r2SCAN, with a whole hole run on Cu2(NH3)4SO4 in I-42d finished: cross-section at the first peak of the O K edge with a whole hole = 2.289 Mb, first peak of the O K edge with a whole hole = 536.3 eV, first inflection of the O K edge with a whole hole = 534.7 eV, tallest peak of the O K edge with a whole hole = 536.3 eV